With LDA, we obtain for TaNbCN in I-4m2 (remark: doubtful: it includes the strain energy of another functional's geometry) an enthalpy of mixing ΔH<sub>mix</sub> from the P4/mmm end members Nb<sub>2</sub>CN and Ta<sub>2</sub>CN of -6.639 meV per atom.